First-principles data

Within r²SCAN, the Be–F complex (Be_Ga–F_i) in hexagonal GaN (charge -1, Cs symmetry, local vibrational mode: the 4th highest of 7, in a phonon gap) (remark: its lab check passed, but had no case like this) is found to have a harmonic ¹⁴N → ¹⁵N isotope shift for an N atom 1.81 Å from the defect Be atom of -2.3 cm^-1.
The Ti–N complex (Ti_Si–N_i) in 4H-SiC in P63mc (4H polytype, charge +2, Cs symmetry, local vibrational mode: the only one, mainly a stretch of C-N) was studied in r²SCAN, where its harmonic ¹⁴N → ¹⁵N isotope shift for the defect N atom equals -23.4 cm^-1 and its Δν_harm (¹²C→¹³C, one C at 1.26 Å from defect N) equals -32.9 cm^-1.